We ran r2SCAN on a neutral missing silver atom in tetragonal Sc3AgIn2 in P4/mmm (cell size N_atoms = 24) and found that its mean outward relaxation of the nearest neighbours around the defect is -0.080 Å and its max. displacement of host atoms is 0.082 Å.